{"formula": "lone Zr adatom at a square-microfaceted A step on Pd(111)", "xc": "PBEsol", "remark": "the adatom is metastable, as it's lower once it enters or rearranges the surface", "closest Pd contact distance at the base of the step [Å]": 2.48, "Bader charge at the foot of the step [e]": 1.52, "absolute value of the Hirshfeld magnetic moment at the step's foot [Bohr magnetons]": 0.00}